DFT results

compound, symmetry, theory, result
Zr6CO2, P-31m, r2SCAN, main component V_zz of the EFG tensor at Zr -7.61 ×10²¹ V/m²; η_Q(Zr) 0.10; magnitude of the Zr quadrupole coupling constant 32.4 MHz; frequency of the uppermost Zr NQR line 9.69 MHz; main component V_zz of the EFG tensor at C 0.06 ×10²¹ V/m²; η_Q(C) 0.00
Ca4CuZn3, Pmm2, r2SCAN, main component V_zz of the EFG tensor at Cu -3.16 ×10²¹ V/m²; η_Q(Cu) 0.65; magnitude of the Cu quadrupole coupling constant 16.8 MHz; frequency of the uppermost Cu NQR line 8.98 MHz
Ba3CaS4, Cmmm, r²SCAN+rVV10, main component V_zz of the EFG tensor at Ca 0.47 ×10²¹ V/m²; η_Q(Ca) 0.08; magnitude of the Ca quadrupole coupling constant 0.459 MHz; frequency of the uppermost Ca NQR line 0.098 MHz
GeH2I2, C2/m, r²SCAN+rVV10, main component V_zz of the EFG tensor at Ge 0.36 ×10²¹ V/m²; η_Q(Ge) 0.11; magnitude of the Ge quadrupole coupling constant 1.68 MHz; frequency of the uppermost Ge NQR line 0.280 MHz; main component V_zz of the EFG tensor at H 3.25 ×10²¹ V/m²; η_Q(H) 0.00
KNi3(PO4)(P2O7), P21/c, r²SCAN+U, main component V_zz of the EFG tensor at K 1.39 ×10²¹ V/m²; η_Q(K) 0.61; magnitude of the K quadrupole coupling constant 2.02 MHz; frequency of the uppermost K NQR line 1.07 MHz
Y3ScSe6, R-3, r²SCAN+rVV10, main component V_zz of the EFG tensor at Y -4.61 ×10²¹ V/m²; η_Q(Y) 0.41
RhPd12Ag3, P4/mmm, r2SCAN, main component V_zz of the EFG tensor at Rh -1.38 ×10²¹ V/m²; η_Q(Rh) 0.00
Sr2Fe3Sb(PO4)6, R3, r²SCAN+U, main component V_zz of the EFG tensor at Sb -1.45 ×10²¹ V/m²; η_Q(Sb) 0.00; magnitude of the Sb quadrupole coupling constant 19.0 MHz; frequency of the uppermost Sb NQR line 5.70 MHz
CaPd2In7, I4/mmm, r2SCAN, main component V_zz of the EFG tensor at Ca 0.43 ×10²¹ V/m²; η_Q(Ca) 0.00; magnitude of the Ca quadrupole coupling constant 0.426 MHz; frequency of the uppermost Ca NQR line 0.091 MHz; main component V_zz of the EFG tensor at Pd -1.47 ×10²¹ V/m²; η_Q(Pd) 0.00
CaPt4Si2, P42/mnm, r2SCAN, main component V_zz of the EFG tensor at Ca 2.19 ×10²¹ V/m²; η_Q(Ca) 0.43; magnitude of the Ca quadrupole coupling constant 2.16 MHz; frequency of the uppermost Ca NQR line 0.454 MHz; main component V_zz of the EFG tensor at Si 2.14 ×10²¹ V/m²; η_Q(Si) 0.41
Sc2Mg2Ag2CdTl, P-4m2, r2SCAN, main component V_zz of the EFG tensor at Sc 0.08 ×10²¹ V/m²; η_Q(Sc) 0.61; magnitude of the Sc quadrupole coupling constant 0.445 MHz; frequency of the uppermost Sc NQR line 0.092 MHz; main component V_zz of the EFG tensor at Mg -0.18 ×10²¹ V/m²; η_Q(Mg) 0.95
MgAgAl2, Cmcm, r2SCAN, main component V_zz of the EFG tensor at Mg 1.47 ×10²¹ V/m²; η_Q(Mg) 0.85; magnitude of the Mg quadrupole coupling constant 7.07 MHz; frequency of the uppermost Mg NQR line 1.92 MHz; main component V_zz of the EFG tensor at Ag -2.79 ×10²¹ V/m²; η_Q(Ag) 0.42
Cu2MgAlSe4, I-42m, r2SCAN, main component V_zz of the EFG tensor at Se -9.46 ×10²¹ V/m²; η_Q(Se) 0.59
Mn2Zn6Ga, Fmmm, r2SCAN, main component V_zz of the EFG tensor at Mn 1.93 ×10²¹ V/m²; η_Q(Mn) 0.50; magnitude of the Mn quadrupole coupling constant 15.4 MHz; frequency of the uppermost Mn NQR line 4.42 MHz; main component V_zz of the EFG tensor at Ga 5.53 ×10²¹ V/m²; η_Q(Ga) 0.49
TaGa2, Cmcm, r2SCAN, main component V_zz of the EFG tensor at Ta -12.7 ×10²¹ V/m²; η_Q(Ta) 0.81; magnitude of the Ta quadrupole coupling constant 975 MHz; frequency of the uppermost Ta NQR line 194 MHz
Tl2AgSbSe4, C2, r²SCAN+rVV10, main component V_zz of the EFG tensor at Ag -12.0 ×10²¹ V/m²; η_Q(Ag) 0.80; main component V_zz of the EFG tensor at Sb 0.64 ×10²¹ V/m²; η_Q(Sb) 0.57; magnitude of the Sb quadrupole coupling constant 8.46 MHz; frequency of the uppermost Sb NQR line 2.40 MHz
CsNa2Si17, Fd-3m, r2SCAN, main component V_zz of the EFG tensor at Cs 0.00 ×10²¹ V/m²; main component V_zz of the EFG tensor at Na -0.22 ×10²¹ V/m²; η_Q(Na) 0.00; magnitude of the Na quadrupole coupling constant 0.550 MHz; frequency of the uppermost Na NQR line 0.275 MHz
AgGa2Al, R3m, r2SCAN, main component V_zz of the EFG tensor at Ag 0.35 ×10²¹ V/m²; η_Q(Ag) 0.00; main component V_zz of the EFG tensor at Al -0.84 ×10²¹ V/m²; η_Q(Al) 0.00; magnitude of the Al quadrupole coupling constant 2.96 MHz; frequency of the uppermost Al NQR line 0.889 MHz
HfCu2, P6/mmm, r2SCAN, main component V_zz of the EFG tensor at Hf 10.4 ×10²¹ V/m²; η_Q(Hf) 0.00; magnitude of the Hf quadrupole coupling constant 851 MHz; frequency of the uppermost Hf NQR line 182 MHz; main component V_zz of the EFG tensor at Cu 6.62 ×10²¹ V/m²; η_Q(Cu) 0.00
Er2Co(SO4)2(TeO3)2, P-1, r²SCAN+U, main component V_zz of the EFG tensor at Co 10.5 ×10²¹ V/m²; η_Q(Co) 0.39; magnitude of the Co quadrupole coupling constant 106 MHz; frequency of the uppermost Co NQR line 22.4 MHz; main component V_zz of the EFG tensor at Te -49.3 ×10²¹ V/m²; η_Q(Te) 0.12
Fr2BiInI6, Fm-3m, r²SCAN+rVV10, main component V_zz of the EFG tensor at Fr 0.00 ×10²¹ V/m²; main component V_zz of the EFG tensor at Bi 0.00 ×10²¹ V/m²; main component V_zz of the EFG tensor at In 0.00 ×10²¹ V/m²; main component V_zz of the EFG tensor at I 41.6 ×10²¹ V/m²; η_Q(I) 0.00; magnitude of the I quadrupole coupling constant 693 MHz
GaCrTeO6, P42nm, r²SCAN+U, main component V_zz of the EFG tensor at Ga -1.85 ×10²¹ V/m²; η_Q(Ga) 0.68; magnitude of the Ga quadrupole coupling constant 7.64 MHz; frequency of the uppermost Ga NQR line 4.11 MHz; main component V_zz of the EFG tensor at Cr 1.21 ×10²¹ V/m²; η_Q(Cr) 0.24
FeNiAl2, P4/mmm, r2SCAN, main component V_zz of the EFG tensor at Al -0.96 ×10²¹ V/m²; η_Q(Al) 0.98; magnitude of the Al quadrupole coupling constant 3.41 MHz; frequency of the uppermost Al NQR line 0.905 MHz
NaMg2AlF8, Cmmm, r2SCAN, main component V_zz of the EFG tensor at Na -1.77 ×10²¹ V/m²; η_Q(Na) 0.89; magnitude of the Na quadrupole coupling constant 4.44 MHz; frequency of the uppermost Na NQR line 2.50 MHz; main component V_zz of the EFG tensor at Mg 0.81 ×10²¹ V/m²; η_Q(Mg) 0.47